Computed values

| formula | symmetry | case | method | remark | result |
|---|---|---|---|---|---|
| orthorhombic NbAg₃SeTe₃ | Ima2 | Cm order with 42% unlike pairs | DFT-PBEsol | - | ΔE_f -0.25 eV/atom |
| TaPt2Al3 | P4/mmm | - | PET-OMat-S (machine-learned potential) | without LO-TO splitting | highest optical phonon frequency at Γ 324 cm-1 |
| triclinic C₁₄H₁₄N₄S₆ | P1̄ | - | r²SCAN+D3(BJ) | - | mass density 1.651 g/cm3; nearest-neighbor distance averaged over all atoms 1.215 Å; a-axis lattice constant 4.388 Å; unit cell dimension b 8.888 Å; lattice parameter c 11.61 Å; average distance from the S site to the atoms in its nearest-neighbour shell 1.682 Å |
| Mg2MnSe3 | Imm2 | spins parallel | MS-PBEl | - | magnetization M 0.83 μB per atom |